DFT results

formula  system  functional  remark  Ge 3d5/2 BE (vs. E_vac of the adsorbate-free surface, one-point calibration to experiment) [eV]  Ge 3d5/2 chemical shift referenced to the substrate's own Ge 3d5/2 line [eV]
bare Ge(100), with buckled dimers (p(2×2))  surface Ge atom (bonded to 3 Ge, and to S of the adsorbate; 0.7 Å below the adsorbate-free surface's top heavy atom) beside intact adsorbed MeSH, coverage 0.78 per nm²  HSE06 ΔSCF on r²SCAN+rVV10 geometries  its lab check passed, but had no case like this; a 3p hole stands in for the 3d one  34.19  0.36